{"compound": "CoVBaP2", "space_group": "I-4m2", "method": "r²SCAN", "DOS near EF (about ±0.2 eV) [states/eV per atom]": 0.567, "spin polarization near the Fermi level [%]": -37.60, "largest atomic spin magnetic moment [Bohr magnetons]": 1.336}
{"compound": "WNb2HfC3", "space_group": "R3m", "system": "at 6 gigapascals", "method": "vdW-DF", "DOS near EF (about ±0.2 eV) [states/eV per atom]": 0.437}
{"compound": "C49 HfGe2", "system": "-1% uniaxial deformation along [001]", "method": "r²SCAN", "DOS near EF (about ±0.2 eV) [states/eV per atom]": 0.281, "strain energy [meV atom⁻¹]": 1.003, "uniaxial stress (tension positive) [GPa]": -1.916}
{"compound": "RhTl2F6", "space_group": "Fm-3m", "method": "PBEsol", "DOS near EF (about ±0.2 eV) [states/eV per atom]": 0.767, "spin polarization near the Fermi level [%]": -89.60, "largest atomic spin magnetic moment [Bohr magnetons]": 0.525}
{"compound": "IrMnP", "space_group": "P-62m", "method": "rMS-RPBEl", "DOS near EF (about ±0.2 eV) [states/eV per atom]": 0.496, "spin polarization near the Fermi level [%]": -35.91, "largest atomic spin magnetic moment [Bohr magnetons]": 3.511}
{"compound": "ScGd2O2", "space_group": "I4/mmm", "method": "MVS", "DOS near EF (about ±0.2 eV) [states/eV per atom]": 0.567, "spin polarization near the Fermi level [%]": 42.75, "largest atomic spin magnetic moment [Bohr magnetons]": 6.854}
{"compound": "PtCu6In", "space_group": "P-6m2", "system": "at 10 GPa", "method": "PBEsol", "DOS near EF (about ±0.2 eV) [states/eV per atom]": 0.330}
{"compound": "AgTi", "space_group": "Pm-3m", "system": "lattice parameters set to TiRu values", "method": "WC", "DOS near EF (about ±0.2 eV) [states/eV per atom]": 1.268, "mean Fermi velocity ⟨vF⟩ [10⁵ m/s]": 2.898, "spin polarization near the Fermi level [%]": 11.64, "largest atomic spin magnetic moment [Bohr magnetons]": 0.443}
{"compound": "Ti3Mo5", "space_group": "P4/mmm", "method": "HSE12s", "DOS near EF (about ±0.2 eV) [states/eV per atom]": 0.940}
{"compound": "W2TaHfSi4", "space_group": "Pmmm", "method": "LDA", "DOS near EF (about ±0.2 eV) [states/eV per atom]": 0.548}
{"compound": "ordered Hf0.5Ti2.5Sn2", "space_group": "P4/m", "system": "under biaxial strain of +0.75% in the (001) plane", "method": "r²SCAN-L", "DOS near EF (about ±0.2 eV) [states/eV per atom]": 0.912}
{"compound": "Ta3VMoC5", "space_group": "Cm", "method": "MS0", "DOS near EF (about ±0.2 eV) [states/eV per atom]": 0.358}